Na6SeI (No. 38) by r²SCAN+rVV10 -> ρ_calc 2.15 g/cc, energy relative to the most stable decomposition products 118 meV/atom, energy of cohesion 2.09 eV/atom, N(E_F) 0.26 per eV per atom